Formula & Case & Method & Remark & Transition-state Ta–Cl bond length for the bond being broken [angstrom] & Rigid-slab imaginary frequency at the first-order saddle point, given as a positive number [cm^-1] & q$_{ads}$(TS), net Bader charge [e] & Zero-point vibrational energy correction to the forward reaction barrier [eV] \\
\hline
surface reaction TaCl(a) → Ta(a) + Cl(a) over Al-terminated Al$_3$Ta(110) precovered by Al at 17.2 per nm² & surface cell area 1.4 nm² & rev-vdW-DF2 & a lower path, on which other bonds change too, may exist & 3.52 & 5 & -1.92 & -0.01 \\